DFT results

PBE run on LiSr2ReO6 [I4/m] finished: density = 6.13 g/cm³, cohesive energy = 5.51 eV/atom
r²SCAN+rVV10 run on monoclinic Sr4SiI4 [C2/m, #12] finished: density = 4.07 g/cm³, energy above competing phases = -19 meV/atom, cohesive energy = 3.56 eV/atom
r2SCAN run on cubic Ca4Al6O13 [I-43m, #217] finished: density = 2.59 g/cm³, energy above competing phases = 38 meV/atom, cohesive energy = 6.19 eV/atom [observed: density = 2.5 g/cm³ (sodalite type, single crystal, directly measured density)]
r2SCAN run on Gd2Pt2Pb [P4/mbm] finished: density = 13.20 g/cm³, energy above competing phases = -22 meV/atom, cohesive energy = 5.54 eV/atom, states at Fermi level = 0.45 per eV per atom